Ir5InAl4 intermetallic (P4/mmm, #123)
functional: r2SCAN+rVV10
remark: doubtful: it includes the strain energy of another functional's geometry
formation energy: -0.89 eV atom⁻¹

MgNi5 intermetallic (Cmmm, #65)
functional: HSE
remark: doubtful: it includes the strain energy of another functional's geometry
formation energy: -0.08 eV atom⁻¹

HfLaSbO6 (P312, #149)
functional: RPA@r2SCAN
formation energy: -2.93 eV atom⁻¹

HfMoSe4 (Cm)
functional: rVV10
formation energy: -0.76 eV atom⁻¹

Ti2S3Se (Pm, #6)
functional: N12
remark: doubtful: it includes the strain energy of another functional's geometry
formation energy: -1.15 eV atom⁻¹

HgCd2SSe2 (P-3m1, #164)
functional: r²SCAN
formation energy: -0.46 eV atom⁻¹

NbPtS3Se (P3m1)
functional: rVV10
formation energy: -0.70 eV atom⁻¹

Ta6NiPt (Pm-3)
functional: MS-PBEl
remark: doubtful: it includes the strain energy of another functional's geometry
formation energy: -0.28 eV atom⁻¹

B2Al2AsSb3 (Fmm2, #42)
functional: BLYP
formation energy: 0.06 eV atom⁻¹

GaIn4P2Sb3 (C2, #5)
functional: optB88-vdW
remark: doubtful: it includes the strain energy of another functional's geometry
formation energy: 0.11 eV atom⁻¹

zirconium molybdenum chromium nitride ZrMo2CrN4 (P3m1, #156)
functional: DFT-LDA
remark: doubtful: it includes the strain energy of another functional's geometry
formation energy: -0.96 eV atom⁻¹

MgTaPtAu intermetallic (I-4m2, #119)
functional: LAK
remark: doubtful: it includes the strain energy of another functional's geometry
formation energy: -0.44 eV atom⁻¹